Calculated properties

[r2SCAN] Ga₂Ir₄MnMg (space group P4/mmm, No. 123) (remark: metallic, and in good metals electrons carry most of the heat): K/G = 2.00, longitudinal speed of sound = 5.02 km/s, transverse sound velocity = 2.75 km/s, average elastic wave velocity v_m = 3.07 km/s, θ_Debye = 380 K, κ_ph,min = 1.0 W/mK
[r²SCAN+U] Ni₂ZnRb₃F₉ (space group P3̄m1, No. 164): magnetic moment = 0.00 μB/atom
[r2SCAN] InNi₉Ti₂ (space group P4/mmm, No. 123): Ti 3d partial density of states at the Fermi level per eV per Ti atom = 0.16, Ni 3d partial density of states at the Fermi level per eV per Ni atom = 0.55, In 5s partial density of states at the Fermi level per eV per In atom = 0.035, In 5p partial density of states at the Fermi level per eV per In atom = 0.090
[r²SCAN+rVV10] C₆H₁₂N₂O₅ (space group C2/c, No. 15): mean Bader atomic volume of carbon = 6.0 Å³, mean Bader atomic volume of hydrogen = 5.1 Å³, mean Bader atomic volume of oxygen = 14.6 Å³, mean Bader atomic volume of nitrogen = 16.3 Å³